DFT results

crystal & system & method & remark & result \\
\hline
a free-standing (101) film of 8 cation layers cut from polar orthorhombic (Pca21) HfO2 & polar axis c, with 3 HCl taken up on each face per 36 Å² cell & r²SCAN+rVV10 & not checked against measurements; it may have no barrier to the lower form; only metastable & mean bond length of Cl bound to 1 cation (at the polarization's negative face) 2.46 Å; mean Bader charge of Cl bound to 1 cation (at the polarization's negative face) -0.66 e; mean bond length of Cl bound to 2 cations (at the polarization's negative face) 2.57 Å; mean Bader charge of Cl bound to 2 cations (at the polarization's negative face) -0.66 e; mean bond length of O bound to 3 cations (at the polarization's negative face) 2.09 Å; mean Bader charge of O bound to 3 cations (at the polarization's negative face) -1.30 e \\
a free-standing (10-10) film of 12 cation layers cut from α (corundum, R-3c) Al2O3 & indexed on a 4.8 × 4.8 × 13.0 Å cell, with 2 × (O replaced by 2 Cl) on each face per 62 Å² cell & r²SCAN+rVV10 & not checked against measurements & mean bond length of Cl bound to 1 cation (at the surface) 2.13 Å; mean Bader charge of Cl bound to 1 cation (at the surface) -0.81 e; mean bond length of Cl bound to 2 cations (at the surface) 2.38 Å; mean Bader charge of Cl bound to 2 cations (at the surface) -0.82 e; mean bond length of O bound to 3 cations (at the surface) 1.83 Å; mean Bader charge of O bound to 3 cations (at the surface) -1.65 e \\
a free-standing (111) film of 5 cation layers cut from monoclinic (P21/c) Hf0.5Zr0.5O2 & Hf and Zr in alternate planes, with 3 HCl taken up on each face per 49 Å² cell & r²SCAN+rVV10 & not checked against measurements & mean bond length of Cl bound to 1 cation (at the surface) 2.48 Å; mean Bader charge of Cl bound to 1 cation (at the surface) -0.66 e; mean bond length of O bound to 3 cations (at the surface) 2.09 Å; mean Bader charge of O bound to 3 cations (at the surface) -1.30 e; mean bond length of O bound to 4 cations (at the surface) 2.20 Å; mean Bader charge of O bound to 4 cations (at the surface) -1.35 e \\